Simulation summary

Crystal, Space group, Theory, Result
C3H3KO3, P21/c, r2SCAN+rVV10, first-neighbor distance r(H–C) 1.09 Å; first-neighbor distance r(C–O) 1.22 Å; first-neighbor distance r(K–O) 2.64 Å
FrYPo2, P63/mmc, r2SCAN+rVV10, electron band mass 0.49 mₑ
SrAg2InSe4, I-42m, r2SCAN+rVV10, occupation n_4d per Ag atom 9.7; occupied Ag 4d band center relative to the Fermi level -4.18 eV; occupation n_5s per In atom 1.0; occupied In 5s band center relative to the Fermi level -6.40 eV; occupation n_5p per In atom 1.7; occupation n_4p per Se atom 4.8
Zn2Au2AgCu2, C2/m, DFT-r2SCAN, mean atoms-in-molecules (AIM) charge on Cu 0.09 e; mean atoms-in-molecules (AIM) charge on Ag 0.06 e; mean atoms-in-molecules (AIM) charge on Au -0.54 e; mean atoms-in-molecules (AIM) charge on Zn 0.42 e
NaLiOsCl6, P-31c, DFT-r2SCAN, theoretical E_g 0.43 eV
Ta6Nb5Rh, Immm, DFT-r2SCAN, ΔE_f -0.12 eV/atom
Sc3ZrRh4, R-3m, DFT-r2SCAN, bulk elastic modulus 154 GPa
Sc5Sn3S, P63/mcm, DFT-r2SCAN, occupation n_3d per Sc atom 1.9; occupied Sc 3d band center relative to the Fermi level -2.06 eV; occupation n_5s per Sn atom 1.4; occupied Sn 5s band center relative to the Fermi level -7.71 eV; occupation n_5p per Sn atom 3.3; occupied Sn 5p band center relative to the Fermi level -2.39 eV